At the r2SCAN meta-GGA level, Al1 Ga2 Sb3 (10-10) in P6_3mc (t_film = 11.2 Å) shows a surface formation energy of 0.5 J/m^2.

At the vdW-DF3-opt2 level, Pd2 Si1 (110) in Fm-3m (t_film = 12.0 Å) (remark: doubtful: it includes the strain energy of another functional's geometry) shows a surface formation energy of 1.4 J/m^2.

According to r2SCAN+SOC, Cs2 F6 Ir1 K1 (110) in Fm-3m (t_film = 9.6 Å) has a surface formation energy of 0.4 J/m^2.

At the MACE-MPA-0 (machine-learned potential) level, ordered In0.4Al0.6P (100) in C2 (t_film = 13.3 Å) shows a surface formation energy of 1.0 J/m^2.

At the BLYP+U level, Bi1 O4 V1 (100) in C2 (t_film = 12.6 Å) (remark: doubtful: it includes the strain energy of another functional's geometry) shows a surface formation energy of 0.2 J/m^2.

According to DFT (PBEsol), Bi1 In3 Se1 (100) in P2_1/m (t_film = 19.5 Å) has a surface formation energy of 0.5 J/m^2.

At the DFT-LDA level, Bi1 In1 (010) in Pmmn (t_film = 16.9 Å) (remark: doubtful: it includes the strain energy of another functional's geometry) shows a surface formation energy of 0.5 J/m^2.

According to optB88-vdW, As2 Mg2 Y1 (0001) in P-3m1 (t_film = 13.7 Å) (remark: doubtful: it includes the strain energy of another functional's geometry) has a surface formation energy of 0.7 J/m^2.

According to BLYP, Ni3 Pt4 W2 (100) in C2/m (t_film = 8.1 Å) (remark: doubtful: it includes the strain energy of another functional's geometry) has a surface formation energy of 2.1 J/m^2.

At the r2SCAN meta-GGA level, Ag1 Ba1 Mg1 (100) in P4/nmm (t_film = 11.7 Å) shows a surface formation energy of 0.6 J/m^2.

At the vdW-DF2 level, ordered YSc1.5Ga0.5N3 (100) in C2/m (t_film = 20.6 Å) (remark: doubtful: it includes the strain energy of another functional's geometry) shows a surface formation energy of 0.8 J/m^2.

At the r2SCAN meta-GGA level, the (110) surface of PuAs in Fm-3m (12.2 Å film) (remark: doubtful: it includes the strain energy of another functional's geometry) shows a surface formation energy of 1.3 J/m^2.

At the PET-OMat-S (machine-learned potential) level, the (001) surface of Sm3SbO3 in C2/m (10.5 Å film) shows a surface formation energy of 0.8 J/m^2.

At the HSE06 hybrid DFT level, the (11-20) surface of InGa2AlP4 in P3m1 (5.9 Å film) shows a surface formation energy of 0.8 J/m^2.

At the r2SCAN+rVV10+SOC level, Ca2 In3 (100) in Fdd2 (t_film = 8.1 Å) (remark: doubtful: it includes the strain energy of another functional's geometry) shows a surface formation energy of 0.8 J/m^2.

According to r2SCAN meta-GGA, C2 Hf2 N1 Ta1 (11-20) in P3m1 (t_film = 4.8 Å) has a surface formation energy of 3.5 J/m^2.